DFT results

ZrPdTe4 in P-3m1, Ti replacing Zr, substituted fraction x = 1/4 by PBEsol+DMFT → maximum long-time d-shell magnetic moment in the paramagnetic phase 0.332 μ_B, instantaneous d-shell moment (maximum over sites) 1.589 μ_B
ordered Hf0.5Zr0.25Ti0.25S2 in P3m1, neutral S vacancy (site 6 of 8), simulation box of 36 atoms by PBEsol+DMFT → maximum long-time d-shell magnetic moment in the paramagnetic phase 0.386 μ_B, instantaneous d-shell moment (maximum over sites) 1.480 μ_B
LaCrAs2 in R-3m by PBEsol+DMFT → maximum long-time d-shell magnetic moment in the paramagnetic phase 3.286 μ_B, instantaneous d-shell moment (maximum over sites) 3.522 μ_B
CdMn2Br6 in P-31m by PBEsol+DMFT → maximum long-time d-shell magnetic moment in the paramagnetic phase 4.870 μ_B, instantaneous d-shell moment (maximum over sites) 4.883 μ_B
full-Heusler MnCo2Al, Be replacing Co, substituted fraction x = 1/16 by PBEsol+DMFT → maximum long-time d-shell magnetic moment in the paramagnetic phase 3.241 μ_B, instantaneous d-shell moment (maximum over sites) 3.463 μ_B
MoRuCoAl9 in R3 by PBEsol+DMFT → maximum long-time d-shell magnetic moment in the paramagnetic phase 0.738 μ_B, instantaneous d-shell moment (maximum over sites) 1.722 μ_B
Pd3S in Cmcm, Sb substituting for Pd (10-fold site), 8.33% Sb by PBEsol+DMFT → maximum long-time d-shell magnetic moment in the paramagnetic phase 0.039 μ_B, instantaneous d-shell moment (maximum over sites) 0.741 μ_B
Pt2Co3Ni2Al7 in P2/m by PBEsol+DMFT → maximum long-time d-shell magnetic moment in the paramagnetic phase 0.405 μ_B, instantaneous d-shell moment (maximum over sites) 1.357 μ_B, mass enhancement factor 1.561